Simulation summary

## Sc2Co12Ge7 in P-6, hexagonal
r2SCAN results
crystal density: 7.94 g/cm3
energy above the lowest-energy combination of other phases: 70 meV atom⁻¹
cohesive energy (E_coh): 4.56 eV/atom
D(EF): 0.59 per eV per atom

## UZrC2 in R-3m, rhombohedral
PBEsol results
crystal density: 10.70 g/cm3
energy above the lowest-energy combination of other phases: 21 meV atom⁻¹
D(EF): 0.69 per eV per atom

## Y4BS3 in Cmmm, orthorhombic
r²SCAN+rVV10 results
crystal density: 4.62 g/cm3
energy above the lowest-energy combination of other phases: 12 meV atom⁻¹
cohesive energy (E_coh): 6.03 eV/atom
D(EF): 0.25 per eV per atom

## Sr10MnRu4O20 in I4/mmm, tetragonal
r2SCAN results
crystal density: 5.79 g/cm3
energy above the lowest-energy combination of other phases: 5 meV atom⁻¹
cohesive energy (E_coh): 5.38 eV/atom
D(EF): 0.20 per eV per atom